First-principles data

Crystal & Space group & Case & Theory & Remark & Result \\
\hline
gaseous AlFCl & - & name: chlorofluoroaluminium & PBE0-D3(BJ)//ωB97X-D3(BJ) & - & IE_ad 8.32 eV \\
zinc-blende InP & F-43m & vacancy of P, net spin 0 μB at charge +3 and 1 μB at charge +2 & DD-r²SCAN & one charge is never the lowest (negative U) & trap level Et − Ev (3+/2+) 0.42 eV; trap depth Ec − Et (3+/2+) 1.06 eV \\
beta-Ga2O3 (100) twin GB & - & - & r2SCAN & from thin grains and few k-points, so it can be tenths of an eV off & E_HOMO − E_VBM,bulk -0.02 eV; lowest unoccupied level minus the bulk CBM 0.01 eV \\
reaction of adsorbed N,N'-dimethylacetamidinate with adsorbed CH3OH to give adsorbed N,N'-dimethylacetamidine and adsorbed CH3O on Ru(0001) & - & HMe-amd: N,N'-dimethylacetamidine, Me-amd: N,N'-dimethylacetamidinate & optB88-vdW//rev-vdW-DF2 & not checked against measurements & reaction energy at infinite separation of the adsorbed species -0.29 eV \\
clean copper (111) surface & - & reaction C4H9S* + H2O → BuSH + OH* at a full inhibitor layer of butanethiol (bound by BuSH → C4H9S* + ½ H2; 6.1 per nm²), A = 1.48 nm² per cell & r²SCAN+rVV10 & this method missed its lab check on layers' densities and losses; a higher saddle may lie on the way & transition-state level, with the zero of energy at the separated reactants 0.93 eV; largest step barrier relative to a minimum on the path 0.83 eV \\
amorphous oxide of Ga and Zn in the atomic ratio 1:2 & - & O atom (neighbours Ga at 1.82 Å (which has 3 O), Zn at 1.95 Å (5 O), Zn at 1.96 Å (4 O); 3.78 Å from the defect) at interstitial H (charge 0; as a hydroxyl; nearest metals Ga at 2.4 Å, Zn at 2.5 Å, Ga at 2.6 Å, Zn at 2.7 Å and Zn at 2.8 Å) & r2SCAN & a learned potential made the glass; this form is never the stable one in HSE06 & local s spin magnetization inside the PAW sphere 0.008 electrons; l = 1 projected spin population in the atom's PAW augmentation sphere 0.067 electrons \\
(21-31) twin boundary in WC-type WC & - & - & r²SCAN + Landauer transport & this method missed its lab check on pure metals' clean boundaries & specific resistance 11.6 fΩ m²; average electron reflection coefficient 75.9 %; area-normalized Landauer conductance 0.06564 ×10¹⁵ S/m² \\
alpha-quartz silicon dioxide & P3_221, No. 154 & Ir_i center, ground-state configuration in each charge state & HSE06 & the supercell may bias an open shell's anisotropy; not checked against measurements & ε(+2/+1) − E_VBM at ΔV/V = -1.5% (hydrostatic) 2.566 eV; ε(+2/+1) − E_VBM at ΔV/V = +1.5% (hydrostatic) 2.487 eV; defect level E(+2/+1) − Ev, (001) biaxial strain of -2% 2.596 eV; defect level E(+2/+1) − Ev, (001) biaxial strain of +2% 2.436 eV; Fermi level above EV at which the stable charge state changes between +2 and +1, for the lowest-energy defect orientation at -1% strain under uniaxial stress along [100] 2.544 eV; Fermi level above EV at which the stable charge state changes between +2 and +1, for the lowest-energy defect orientation at +1% strain under uniaxial stress along [100] 2.521 eV \\
cyclo[CCHCHCHCHCH] on Ru/Si-terminated CsCl-type RuSi(110) & - & - & rev-vdW-DF2 & - & d_min(C–Si), adsorbate C to surface Si 1.89 Å; d_min(C–Ru), adsorbate C to surface Ru 2.31 Å; longest C-C bond length in the adsorbate 1.45 Å \\
free-standing h-BN monolayer with one B vacancy and one Ir adatom, at 2% biaxial tensile strain & - & - & r²SCAN+rVV10 & this method missed its lab check & binding energy at the most stable site, relative to the free atom (positive = bound) 9.25 eV; transition-state energy for penetration relative to the free atom -7.56 eV; formation energy at the most stable site, referenced to bulk Ir -1.67 eV; energy relative to bulk Ir at the transition state for passing through 0.02 eV; energy at the most stable site relative to an adatom on the pristine sheet -8.07 eV; ETS for penetration vs. adatom on the pristine sheet -6.37 eV \\
reaction NH3* + I* → NH2* + HI* on Si-terminated NbSi2(10-12) & - & - & RPBE//rev-vdW-DF2 & not checked against measurements & reaction energy at infinite separation of the adsorbed species 0.98 eV \\
formation of N(CH3)2* and SiCl2* from SiCl2N(CH3)2* on (021)-oriented C49-TiSi2 with silicon termination (axis convention a < c < b) & - & - & RPBE//rev-vdW-DF2 & not checked against measurements & reaction energy at infinite separation of the adsorbed species -0.33 eV \\